Calculated properties

Calculations on Bi2MgS4 in C2/m with DFT (r2SCAN) yield a mh* (4° from a) of 0.95 m_0, a m*h,b of 2.1 m_0 and a hole effective mass at 4° from the normal to the ab plane of 3.5 m_0.
With DFT (r2SCAN), we obtain for Cs2LiHg3F12 in R-3 a valence-band hole effective mass within the ab plane of 25 m_0.
Calculations on HoPSeS3 in P-1 with r2SCAN+rVV10 yield an effective hole mass at 10 degrees from the direction perpendicular to the a–c plane of 1.7 m_0, a hole eff. mass (10° from [101]) of 3.3 m_0 and a hole eff. mass (3° from [10−1]) of 4.3 m_0.
Calculations on MnTi(PO4)2 in P21/m with r2SCAN+U yield a hole effective mass at 10° from the c axis of 28 m_0.
Calculations on SrCe2ZnN4 in Cmcm with DFT (r2SCAN) yield an a-axis hole effective mass of 0.97 m_0, a m*h,b of 1.4 m_0 and a m*h,∥c of 6.6 m_0.
Calculations on RbNaScCl5 in C2/c with r2SCAN+rVV10 yield a m*h,b of 3.4 m_0, a mh* (10° from a) of 4.2 m_0 and a hole effective mass at 10° from the normal to the ab plane of 24 m_0.
Calculations on TlY(SO4)2 in C2/m with DFT (r2SCAN) yield a hole eff. mass (6° from [10−1]) of 3.4 m_0, a m*h,b of 6.3 m_0 and a hole eff. mass (3° from [101]) of 8.9 m_0.
Calculations on Ba3InRuIrO9 in P6_3mc with DFT (r2SCAN) yield a valence-band hole effective mass within the ab plane of 6.0 m_0 and a m*h,∥c of 26 m_0.